{"compound": "otherwise H-covered 4H-SiC(0001) with bilayer steps", "system": "reaction SiCl2(g) → SiCl2* (addition to dangling bonds; the Si atom bridges the two sites) at two neighbouring atoms of a step's edge (bare C and bare C), 2.62 nm² cell", "method": "r²SCAN+rVV10", "remark": "other bonds change too", "d(Si–C) in the product (shorter of the two new bonds) [Å]": 1.96, "d(Si–C) in the product (longer of the two new bonds) [Å]": 2.08}